DFT results

Within transition-state theory on rev-vdW-DF2//r2SCAN+rVV10, the reaction HfCl4 → HfCl3* + Cl* at a full inhibitor layer of phenol (bound by phenol → C6H5O* + ½ H2; 4.7 per nm²), less one molecule per cell, on pristine Cu(111) (1.48 nm² supercell, gas pressure 10 Pa) (remark: not checked against measurements; from a constrained structure, not a true saddle; the inhibitors move aside, over an unknown barrier; with estimated vibrations) is found to have a log10[k(250 °C)/s⁻¹] for the adsorbed precursor state reacting of 7.3.

Within transition-state theory on HSE06-D3(BJ)//r2SCAN+rVV10, the reaction O-H* + Ru(acac)2(CO)2 → O-Ru(acac)(CO)2* + Hacac (Ru(acac)2(CO)2 = bis(acetylacetonato)dicarbonylruthenium) on amorphous Al2O3 with 7.2 OH per 100 Å² of surface (2.22 nm² supercell, gas pressure 10 Pa) (remark: r2SCAN+rVV10 missed its lab check on sticking probabilities; one patch of a glass that a learned potential made; the slab has a lower form) is found to have a k_B T² d ln k/dT for the reaction from the adsorbed state at 250 °C of 1.66 eV, a log10[k(250 °C)/s⁻¹] for the adsorbed precursor state reacting of -1.8, a log k_b (base 10, backward reaction, s⁻¹) at 250 °C of 7.1 and a log10 of the reactive sticking probability at 250 °C of -9.4.

Within r2SCAN+rVV10, an inhibitor layer of phenylphosphonic acid (bound by PhPO3H2 → PC6H6O3* + ½ H2) on clean TiN(100) surface (cell footprint 1.78 nm²) (remark: this method missed its lab check on layers' densities and losses; its electronic state is in doubt) is found to have a maximum coverage before sites run out or added molecules gain over 2.0 eV less than the first of 4.5 molecules per nm².

Within HSE06-D3(BJ)//r2SCAN+rVV10, the reaction MoCl4* + H2 → MoHCl3* + HCl on MoCl5-reacted amorphous WO3 (4.1 OH/nm², tungsten native-oxide model), i.e. after O-H* + MoCl5 → O-MoCl4* + HCl (cell footprint 1.46 nm²) (remark: not checked against measurements; one patch of a glass that a learned potential made; the precursor's own reaction is doubtful) is found to have an activation energy E_a referenced to the adsorbed state of 0.96 eV, an E_TS relative to the separated reactants of 0.91 eV, a final-state energy with products adsorbed, relative to reactants at infinite separation of 0.69 eV, an E(separated products) − E(separated reactants) of 0.72 eV and an energy of desorption of the volatile product of 0.03 eV.

Within r2SCAN+rVV10, bis(cyclopentadienyl)dimethylhafnium adsorbed on disordered RuO2 on Ru(0001) with an OH density of 3.8 nm⁻² (ruthenium native-oxide model) (cell footprint 1.57 nm²) (remark: a lower, reacted state exists; one patch of a glass that a learned potential made) is found to have a minimum C(molecule)–Ru(surface) distance of 2.11 Å, a largest Hf-C bond stretch on adsorption of 9 % and a net QTAIM (Bader) charge of the adsorbed species of 0.54 e.

Within rev-vdW-DF2//r2SCAN+rVV10, the reaction SiH3(NiPr2) → SiH3* + NiPr2* (SiH3(NiPr2) = (diisopropylamino)silane) at a full inhibitor layer of aniline (bound by aniline → C6H6N* + ½ H2; 2.7 per nm²) on pristine W(110) (cell footprint 1.48 nm²) (remark: not checked against measurements; other bonds change too; the inhibitors move aside, over an unknown barrier) is found to have a final-state energy with products adsorbed, relative to reactants at infinite separation of 0.74 eV.

Within transition-state theory on r2SCAN+rVV10, the reaction OH* + Si(nBu)(OH)3 → C4H11O3Si* + H2O (Si(nBu)(OH)3 = butyltrihydroxysilane) on amorphous SiO2 with a methylated surface, used as a model of SiOCH, having 2.8 Si-CH3 and 1.4 OH per square nanometer (1.45 nm² supercell, gas pressure 10 Pa) (remark: this method missed its lab check on sticking probabilities; one patch of a glass that a learned potential made; the slab may have a lower form) is found to have a log10(ν / s⁻¹) of the reaction out of the adsorbed state at 250 °C of 12.0 and a log10[k(250 °C)/s⁻¹] for the adsorbed precursor state reacting of -1.2.

Within transition-state theory on rev-vdW-DF2//r2SCAN+rVV10, the reaction N-H* + Hf(NMe2)4 → N-Hf(NMe2)3* + HNMe2 (Hf(NMe2)4 = tetrakis(dimethylamido)hafnium) at a full inhibitor layer of (3-aminopropyl)triethoxysilane (bound by APTES → SiC9H22NO3* + H*; 1.7 per nm²) on amorphous Si3N4 surface with 4.3 NH2 nm⁻² and 4.3 NH nm⁻² (1.16 nm² supercell, gas pressure 10 Pa) (remark: not checked against measurements; an unconfirmed saddle; its edge-sharing tetrahedra may be unusually reactive; one patch of a glass that a learned potential made; the reference layer relaxed to a lower form; the separated products may be too high; the slab has a lower form; with estimated vibrations) is found to have a log10(r_net / s⁻¹) per site at 150 °C, competing reactions neglected of -10.9, a log10(r_net / s⁻¹) per site at 250 °C, competing reactions neglected of -10.3 and a log10(r_net / s⁻¹) per site at 350 °C, competing reactions neglected of -9.9.

Within optB88-vdW//r2SCAN+rVV10, the reaction Ge-H* + Hf(NMe2)4 → Ge-Hf(NMe2)3* + HNMe2 (Hf(NMe2)4 = tetrakis(dimethylamido)hafnium) on Ge(100)-(2×1), with one H on each dimer atom (1.28 nm² cell) (remark: not checked against measurements) is found to have a final-state energy with products adsorbed, relative to reactants at infinite separation of -1.04 eV, an E(separated products) − E(separated reactants) of -0.60 eV and an energy of desorption of the volatile product of 0.44 eV.

The reaction O-H* + HfCl4 → O-HfCl3* + HCl at a full inhibitor layer of (dimethylamino)trimethylsilane (bound by SiMe3(NMe2) + H* → SiC3H9* + C2H7N; 3.1 per nm²) on hydroxylated monoclinic HfO2(-111), with 2.3 terminal OH and 2.3 bridging OH per nm² (1.31 nm² cell) was studied in r2SCAN+rVV10 (remark: not checked against measurements; a higher saddle may lie on the way; an unconfirmed saddle), where its E_TS relative to the separated reactants equals 2.49 eV, its activation energy E_a referenced to the adsorbed state equals 2.83 eV and its inhibitor-induced shift in transition-state energy (inhibited minus uninhibited surface, each at its best site) equals 4.97 eV.

Within transition-state theory on optB88-vdW//r2SCAN+rVV10, the reaction Ru(EtCp)2 → C14H17Ru* + H* (by C-H scission; Ru(EtCp)2 = bis(ethylcyclopentadienyl)ruthenium) at a full inhibitor layer of aniline (bound by aniline → C6H6N* + ½ H2; 3.0 per nm²), less one molecule per cell, on pristine Rh(111) (0.99 nm² supercell, gas pressure 10 Pa) (remark: not checked against measurements; its electronic state is in doubt; r2SCAN+rVV10's magnetism here may be an artefact; with estimated vibrations) is found to have a k_B T² d ln k/dT for the reaction from the adsorbed state at 250 °C of 0.39 eV, a log10[k(250 °C)/s⁻¹] for the adsorbed precursor state reacting of 9.2, a log k_b (base 10, backward reaction, s⁻¹) at 250 °C of 8.4 and a log10 of the reactive sticking probability at 250 °C of 0.0.

The reaction BuSH → SBu* + H* (by S-H scission, on the surface's metal atoms; BuSH = butanethiol) on distorted cubic TaN(100), bare (1.54 nm² supercell, gas pressure 10 Pa) was studied in transition-state theory on r2SCAN+rVV10 (remark: this method missed its lab check on sticking probabilities; a structure isn't fully relaxed; the ideal slab's distortion is peculiar to this cell), where its k_B T² d ln k/dT for the reaction from the adsorbed state at 250 °C equals 0.08 eV, its log10(ν / s⁻¹) of the reaction out of the adsorbed state at 250 °C equals 13.0, its log10[k(250 °C)/s⁻¹] for the adsorbed precursor state reacting equals 12.2 and its log10 of the reactive sticking probability at 250 °C equals 0.0.